Simulation summary

Task: estimate the r2SCAN result for SrCaBiF2 (space group I4mm, No. 107).
Answer: absolute value of eQV_zz/h at the calcium nucleus 0.566 MHz, highest Ca NQR frequency 0.121 MHz, zz component of the Bi electric-field-gradient tensor in its principal axis system -74.5 ×10²¹ V/m², η of the EFG at Bi 0.00, absolute value of eQV_zz/h at the bismuth nucleus 760 MHz and highest Bi NQR frequency 127 MHz

Q: What does r²SCAN+U give for NaUGeO5 (space group C2/c, No. 15)?
A: The absolute value of eQV_zz/h at the germanium nucleus is 9.47 MHz and the highest Ge NQR frequency is 1.47 MHz.

Q: What does r2SCAN give for CaZrIr4Si4 (space group P4/mmm, No. 123)?
A: The absolute value of eQV_zz/h at the zirconium nucleus is 10.4 MHz and the highest Zr NQR frequency is 3.13 MHz.

Q: What does r2SCAN give for V2MnRu5 (space group I4/mmm, No. 139)?
A: The absolute value of eQV_zz/h at the manganese nucleus is 3.11 MHz and the highest Mn NQR frequency is 0.932 MHz.

Task: estimate the r²SCAN+U result for Cs2RbCoF6 (space group Immm, No. 71).
Answer: absolute value of eQV_zz/h at the rubidium nucleus 1.78 MHz, highest Rb NQR frequency 0.965 MHz, zz component of the Co electric-field-gradient tensor in its principal axis system 23.6 ×10²¹ V/m², η of the EFG at Co 0.08, absolute value of eQV_zz/h at the cobalt nucleus 240 MHz and highest Co NQR frequency 51.4 MHz

Q: What does r2SCAN give for BiMgTiO5 (space group P2_1/c, No. 14)?
A: The absolute value of eQV_zz/h at the magnesium nucleus is 4.53 MHz, the highest Mg NQR frequency is 1.21 MHz, the zz component of the Ti electric-field-gradient tensor in its principal axis system is 4.13 ×10²¹ V/m², the η of the EFG at Ti is 0.24, the absolute value of eQV_zz/h at the titanium nucleus is 24.7 MHz and the highest Ti NQR frequency is 5.25 MHz.

Task: estimate the r2SCAN result for ZrMn2Ga5 (space group I4/mmm, No. 139).
Answer: absolute value of eQV_zz/h at the manganese nucleus 31.8 MHz and highest Mn NQR frequency 9.54 MHz

Task: estimate the r²SCAN+rVV10 result for BaAg2TiSe3S (space group P1, No. 1).
Answer: absolute value of eQV_zz/h at the titanium nucleus 13.2 MHz, highest Ti NQR frequency 2.59 MHz, zz component of the S electric-field-gradient tensor in its principal axis system 4.23 ×10²¹ V/m², η of the EFG at S 0.26, absolute value of eQV_zz/h at the sulfur nucleus 7.09 MHz and highest S NQR frequency 3.59 MHz

Task: estimate the r2SCAN result for Ni2TiSn (space group P6_3/mmc, No. 194).
Answer: absolute value of eQV_zz/h at the titanium nucleus 22.5 MHz, highest Ti NQR frequency 4.83 MHz, zz component of the Sn electric-field-gradient tensor in its principal axis system 22.0 ×10²¹ V/m² and η of the EFG at Sn 0.00

Q: What does r²SCAN+U give for Sc2CrSbO8 (space group Cmmm, No. 65)?
A: The absolute value of eQV_zz/h at the chromium nucleus is 4.42 MHz, the highest Cr NQR frequency is 2.47 MHz, the zz component of the Sb electric-field-gradient tensor in its principal axis system is 10.6 ×10²¹ V/m², the η of the EFG at Sb is 0.55, the absolute value of eQV_zz/h at the antimony nucleus is 139 MHz and the highest Sb NQR frequency is 39.7 MHz.

Q: What does r2SCAN give for Ca4InBi (space group P4/mmm, No. 123)?
A: The absolute value of eQV_zz/h at the indium nucleus is 66.2 MHz, the highest In NQR frequency is 11.0 MHz, the zz component of the Bi electric-field-gradient tensor in its principal axis system is -3.71 ×10²¹ V/m², the η of the EFG at Bi is 0.00, the absolute value of eQV_zz/h at the bismuth nucleus is 37.9 MHz and the highest Bi NQR frequency is 6.32 MHz.

Q: What does r2SCAN give for Ba2SrIn (space group P4/mmm, No. 123)?
A: The absolute value of eQV_zz/h at the strontium nucleus is 15.0 MHz, the highest Sr NQR frequency is 2.49 MHz, the zz component of the In electric-field-gradient tensor in its principal axis system is -3.37 ×10²¹ V/m², the η of the EFG at In is 0.00, the absolute value of eQV_zz/h at the indium nucleus is 62.9 MHz and the highest In NQR frequency is 10.5 MHz.

Q: What does r2SCAN give for SrNiSi2 (space group R-3m)?
A: The absolute value of eQV_zz/h at the nickel nucleus is 4.63 MHz and the highest Ni NQR frequency is 2.31 MHz.

Q: What does r2SCAN give for MoNi2Pt6 (space group C2/m, No. 12)?
A: The absolute value of eQV_zz/h at the nickel nucleus is 10.8 MHz and the highest Ni NQR frequency is 5.42 MHz.

Q: What does r2SCAN give for Mg2Pt2In (space group Immm, No. 71)?
A: The absolute value of eQV_zz/h at the indium nucleus is 556 MHz and the highest In NQR frequency is 90.3 MHz.

Task: estimate the r2SCAN result for Zr3Pd2Al (space group P4/mmm, No. 123).
Answer: absolute value of eQV_zz/h at the aluminum nucleus 8.87 MHz and highest Al NQR frequency 2.66 MHz